Computed values

- the aqueous cleavage of the In-O bond of In(OH)2(H2O)-OIn(OH)2(H2O) (a cluster model of In2O3) by Cl⁻, 3 further explicit waters, etchant at 1 mol/L, a path on which the metal first binds the new group: B3LYP-D4/C-PCM (remark: this method missed its lab check; the metal has fewer neighbors than in many solids, so may react far more easily than its film; the metal may hold too few waters; ωB97M-V's barriers on metals are below measured ones; forms with a further bridge, which can be much lower, were left out) Gibbs energy rise at 25 °C (between the two points that set ωB97M-V's barrier) 35.7 kJ/mol
- cleavage of the Ti–O bond by HF in water for the Ti(OH)3-OTi(OH)3 cluster model of TiO2, 4 additional explicit H₂O, etchant at 1 mol L⁻¹, path starting with binding of the new group at the metal center: B3LYP-D4/C-PCM (remark: this method missed its lab check; the metal has fewer neighbors than in many solids, so may react far more easily than its film; the metal may hold too few waters; ωB97M-V's barriers on metals are below measured ones; forms with a further bridge, which can be much lower, were left out) Gibbs energy rise at 25 °C (between the two points that set ωB97M-V's barrier) 26.8 kJ/mol
- cleavage of the Sc–N bond by HCl in water for the Sc(OH)F(H2O)-NHSc(OH)2(H2O) cluster model of ScN, 3 extra explicit H2O, [preassociated etchant] = 1 M, via initial coordination of the entering group to the metal: B3LYP-D4/C-PCM (remark: this method missed its lab check; the metal has fewer neighbors than in many solids, so may react far more easily than its film; the metal may hold too few waters; ωB97M-V's barriers on metals are below measured ones; forms with a further bridge, which can be much lower, were left out) Gibbs energy rise at 25 °C (between the two points that set ωB97M-V's barrier) 50.6 kJ/mol
- scission of the Si-N bond of SiF3-N(SiH3)2 (a Si3N4 model cluster) by HF2⁻ in aqueous solution, microsolvated by 6 extra waters, 1 mol/L etchant, associative route: B3LYP-D4/C-PCM (remark: this method missed its lab check; rough, as its top isn't a saddle; ωB97M-V's Si-N barriers are far below those from measured etch rates) Gibbs energy rise at 25 °C (between the two points that set ωB97M-V's barrier) 33.0 kJ/mol